Computed values

SrNi2Ga2 in P4/nmm was studied in r²SCAN, where its unscreened plasma energy of free electrons equals 4.53 eV, its least unscreened plasma energy over polarisations equals 3.15 eV, its lowest plasmon equals 12.61 eV, its plasmonic quality −ε1/ε2 at 633 nm equals 0.71, its sunlight absorbed by an opaque piece equals 33 % and its daylight through a 10 nm film equals 34 %.
Y2RuZn4 in P4/nmm, No. 129 was studied in r²SCAN, where its unscreened plasma energy of free electrons equals 1.93 eV, its lowest plasmon equals 13.98 eV, its sunlight absorbed by an opaque piece equals 44 %, its daylight through a 10 nm film equals 19 %, its width of hyperbolic range equals 0.00 eV and its mean interband ε2 from 800 to 2500 nm equals 29.